Calculated properties

Calculations on Ni at the (11-21)[1-100] symmetric tilt grain boundary in hcp Ru (substituting for Ru, 4.77 solute atoms per nm²) with LAK + Landauer transport (remark: the same calculation in r2SCAN missed its lab check on pure metals' clean boundaries; may not be converged) yield a specific resistance added to the clean boundary's of 0.036 fΩ m², a specific resistance of 0.434 fΩ m², a mean electron reflection probability of 40.6 % and a Landauer conductance per area of 0.9347 ×10¹⁵ S/m². Calculations on Ti-decorated Σ11 (332)[1$\bar{1}$0] STGB of FCC Cu (substituting for Cu, 0.83 solute atoms per nm²) with r2SCAN + Landauer transport (remark: this method missed its lab check on pure metals' clean boundaries; may not be converged) yield a specific resistance added to the clean boundary's of 0.102 fΩ m², a specific resistance of 0.284 fΩ m², a mean electron reflection probability of 24.2 % and a Landauer conductance per area of 0.8503 ×10¹⁵ S/m². With r2SCAN + Landauer transport, we obtain for N at the Σ3 (111)[1-10] symmetric tilt grain boundary in bcc W (interstitial, 5.75 solute atoms per nm²) (remark: this method missed its lab check on pure metals' clean boundaries; the functionals differ widely on the added resistance; may not be converged) a specific resistance added to the clean boundary's of 0.33 fΩ m², a specific resistance of 1.80 fΩ m², a mean electron reflection probability of 60.4 % and a Landauer conductance per area of 0.3349 ×10¹⁵ S/m². With PBEsol + Landauer transport, we obtain for Ru solute at the fcc Ir Σ7 (321)[$\bar{1}$11] STGB (substituting for Ir, 1.21 solute atoms per nm²) (remark: the same calculation in r2SCAN missed its lab check on pure metals' clean boundaries; the solute hardly binds there; the solute's site lies off the boundary plane; may not be converged) a specific resistance added to the clean boundary's of 0.022 fΩ m², a specific resistance of 0.746 fΩ m², a mean electron reflection probability of 60.1 % and a Landauer conductance per area of 0.8057 ×10¹⁵ S/m². Calculations on Ni at the Σ = 9 (114)[1$\bar{1}$0] symmetric tilt grain boundary in fcc Rh (substituting for Rh, 3.26 solute atoms per nm²) with PBEsol + Landauer transport (remark: the same calculation in r2SCAN missed its lab check on pure metals' clean boundaries; what a magnetic solute adds depends strongly on the functional; the functionals differ on the solute's moment; may not be converged; its magnetic state is unsure) yield a specific resistance added to the clean boundary's of 0.003 fΩ m², a specific resistance of 0.422 fΩ m², a mean electron reflection probability of 49.8 % and a Landauer conductance per area of 1.182 ×10¹⁵ S/m². With r2SCAN + Landauer transport, we obtain for Cu substituting for Si at the (111) twin boundary in MnP-type NiSi (0.88 solute atoms per nm²) (remark: this method missed its lab check on pure metals' clean boundaries; the solute hardly binds there; the solute's site lies off the boundary plane; may not be converged) a specific resistance added to the clean boundary's of 0.060 fΩ m², a specific resistance of 1.61 fΩ m², a mean electron reflection probability of 49.7 % and a Landauer conductance per area of 0.3079 ×10¹⁵ S/m². With LAK + Landauer transport, we obtain for substitutional Ti on the Al sublattice at the Σ3 (112)[1$\bar{1}$0] symmetric tilt boundary in L12 Al$_{3}$Sc (0.61 solute atoms per nm²) (remark: the same calculation in r2SCAN missed its lab check on pure metals' clean boundaries; may not be converged) a specific resistance added to the clean boundary's of -0.040 fΩ m², a specific resistance of 1.74 fΩ m², a mean electron reflection probability of 49.3 % and a Landauer conductance per area of 0.2843 ×10¹⁵ S/m².